First-principles data

free-standing (011) slab of monoclinic (P21/c) Hf0.5Zr0.5O2 with 4 cation layers, Hf and Zr ordered on alternating planes, unpassivated; r²SCAN+rVV10 (remark: not checked against measurements); surface energy (mean of both faces) 1.82 J/m2; relative energy with the bulk monoclinic (P21/c) phase set to zero 1065.2 meV per cation; absolute electrostatic potential energy difference between the vacuum regions on either side of the slab 0.00 eV
free-standing (-111) slab of monoclinic (P21/c) HfO2 with 5 cation layers, after in-plane lattice relaxation, areas referred to the as-cut slab, bare surfaces; PBEsol on r²SCAN+rVV10 geometries (remark: not checked against measurements); surface energy (mean of both faces) 1.15 J/m2; relative energy with the bulk monoclinic (P21/c) phase set to zero 311.5 meV per cation; absolute electrostatic potential energy difference between the vacuum regions on either side of the slab 0.00 eV
freestanding ZnO thin film with (11-20) orientation and 14 cation layers derived from the wurtzite structure (P63mc), pristine surface; r²SCAN on r²SCAN+rVV10 geometries (remark: not checked against measurements); surface energy (mean of both faces) 1.17 J/m2; energy above the bulk wurtzite phase (P63mc) 151.2 meV per cation; absolute electrostatic potential energy difference between the vacuum regions on either side of the slab 0.02 eV
free-standing (-101) slab of monoclinic (P21/c) ZrO2 with 8 cation layers, uncapped, biaxial strain: -3%; one-shot HSE06 on r²SCAN+rVV10 orbitals and geometries (remark: not checked against measurements); surface energy (mean of both faces, relative to the equally strained crystal) 1.29 J/m2; E − E_bulk(monoclinic P21/c, unstrained) 386.1 meV per cation; total energy of the uncleaved crystal at matching strain relative to that of undeformed monoclinic bulk (space group P21/c) 50.6 meV per cation
cubic nickel disilicide (NiSi2) [Fm-3m], (111) slab, outer planes as cut: Si/Si/Ni/Si at depths of 0.0/1.6/2.4/3.1 Å; optB88-vdW//rev-vdW-DF2 (remark: not checked against measurements; in this method the crystal is unstable against its neighbouring phases); surface energy (at mid-range chemical potentials) 1.38 J/m2
cubic platinum dialuminide (PtAl2) [Fm-3m], (210) slab, outer planes as cut: Al2/Pt/Al2/Pt at depths of 0.0/0.7/1.3/2.0 Å; r²SCAN+rVV10//rev-vdW-DF2 (remark: not checked against measurements); surface energy (at mid-range chemical potentials) 1.80 J/m2
unsupported (010) thin film of β-phase (C2/m) Ga2O3 with a thickness of 10 cation layers, 12.2 x 3.0 x 5.8 Å reference cell for hkl, uncovered surfaces; r²SCAN+rVV10 (remark: not checked against measurements); surface energy (mean of both faces) 1.78 J/m2; energy relative to the bulk β (C2/m) phase 384.2 meV per cation; absolute electrostatic potential energy difference between the vacuum regions on either side of the slab 0.00 eV
Pt2Si [I4/mmm], (110) surface, outer planes as cut: Pt2/Si/Pt2/Si at depths of 0.0/1.4/2.8/4.2 Å, axes: 4.0 × 4.0 × 6.0 Å; rev-vdW-DF2 (remark: not checked against measurements); surface energy (at mid-range chemical potentials) 2.26 J/m2; surface energy (Si-poor limit) 1.91 J/m2; surface energy (Si-rich limit) 2.61 J/m2